With phonons at Γ and the response to a field (r2SCAN+rVV10), we obtain for AuAlGeTe4 (space group I-4) (temperature: 600, bands: hse06, carriers: holes, doping: 19) an εs (AMSET input) of 14.7 and an effective polar phonon energy of 22 meV.
Calculations on Ba2PtTe (space group Fm-3m) (temperature: 600, bands: hse06, carriers: electrons, doping: 19) with phonons at Γ and the response to a field (r2SCAN+rVV10) yield an εs (AMSET input) of 50.3 and an effective polar phonon energy of 10 meV.
Calculations on TiAuIn (space group F-43m) (temperature: 300, bands: hse06, carriers: holes, doping: 19) with phonons at Γ and the response to a field (r2SCAN) yield an εs (AMSET input) of 29.1 and an effective polar phonon energy of 26 meV.
Calculations on CsScSe2 (space group R-3m) (temperature: 300, bands: hse06, carriers: electrons, doping: 19) with phonons at Γ and the response to a field (r2SCAN+rVV10) yield an εs (AMSET input) of 13.7 and an effective polar phonon energy of 27 meV.
Calculations on LiZr2RhIrCuSn2 (space group R3m) (temperature: 600, bands: hse06, carriers: holes, doping: 19) with phonons at Γ and the response to a field (r2SCAN+rVV10) yield an εs (AMSET input) of 36.7 and an effective polar phonon energy of 19 meV.
With phonons at Γ and the response to a field (r2SCAN), we obtain for CdZnSb3As (space group P41) (temperature: 600, bands: hse06, carriers: electrons, doping: 19) an εs (AMSET input) of 14.1 and an effective polar phonon energy of 16 meV.
Calculations on LiGa6Si (space group Imm2) with phonons at Γ and the response to a field (r2SCAN+rVV10) yield an εs (AMSET input) of 21.6 and an effective polar phonon energy of 18 meV.
Calculations on NaAlSn5 (space group P21) with phonons at Γ and the response to a field (r2SCAN+rVV10) yield an εs (AMSET input) of 20.5 and an effective polar phonon energy of 10 meV.